Computed values

Compound; Symmetry; Case; Method; Remark; Result
Hg2BeTe3; #36; mercury vacancy; r²SCAN+rVV10 with HSE06 band edges; -; "transition level above valence band (0/-1) 0.02 eV; transition level below conduction band (0/-1) 1.20 eV; transition level above valence band (-1/-2) 0.08 eV; transition level below conduction band (-1/-2) 1.14 eV"
Pt2Al3; #164; interstitial aluminum diffusion, path: the easiest; r²SCAN on a learned potential's paths; -; migration barrier 0.71 eV
SnTe; #62; self-trapped hole; r²SCAN+rVV10; no self-trapped carrier was found; trapping energy 0.00 eV
L21 Co2ZnGe (111) surface; -; terminated by a half layer of Zn over Co; DFT-r2SCAN; -; work function 4.25 eV